Task: estimate the DFT (r2SCAN) result for a Zn atom (bonded to 4 O; 3.87 Å from the defect) at an O vacancy holding two H (charge +2; as one H on metal and a hydroxyl; the missing O was bonded to 3 In and 1 Zn; nearest metals Zn at 1.9 Å, In at 2.1 Å, In at 2.2 Å, Ga at 3.7 Å and In at 3.8 Å) in amorphous In-Ga-Zn-O (In:Ga:Zn = 2:1:2) (remark: such values missed their lab check; a learned potential made the glass; the sign means little, as η is near 1).
Answer: C_Q(⁶⁷Zn) -21.0 MHz and EFG asymmetry parameter η 0.97

Q: What does LAK on r2SCAN geometries give for a Zn atom (bonded to 4 O and 1 H; to 4 O without the defect; 1.83 Å from the defect) at interstitial H (charge -1; as H on metal; nearest metals Zn at 1.5 Å, Zn at 1.8 Å, Zn at 2.1 Å, Zn at 2.7 Å and Zn at 3.1 Å) in In-Zn-O in the amorphous phase (In:Zn at. ratio 1:3) (remark: such values missed their lab check; a learned potential made the glass; usually not the lowest form at this charge)?
A: The C_Q(⁶⁷Zn) is -18.4 MHz.